{"compound": "tetragonal PSnSr₄", "space_group": "P4/mmm", "system": "neutral Sn antisite on the P site, 24-atom supercell", "method": "TM", "near-Fermi-level density of states (DOS, window half-width ≈ 0.4 eV) [states/eV per atom]": 0.393}
{"compound": "trigonal ordered SnPtS₁.₅Se₂.₅", "space_group": "P3m1", "system": "neutral Sn self-interstitial, 48-atom supercell", "method": "rVV10", "near-Fermi-level density of states (DOS, window half-width ≈ 0.4 eV) [states/eV per atom]": 0.277}
{"compound": "hexagonal CuSnZr", "space_group": "P6₃mc", "method": "r2SCAN+SOC", "near-Fermi-level density of states (DOS, window half-width ≈ 0.4 eV) [states/eV per atom]": 0.384}
{"compound": "tetragonal CuIr₄La₂Si₃", "space_group": "P4̄m2", "system": "neutral vacant Si site (5-fold site), 30-atom supercell", "method": "DFT-PBEsol", "near-Fermi-level density of states (DOS, window half-width ≈ 0.4 eV) [states/eV per atom]": 0.485}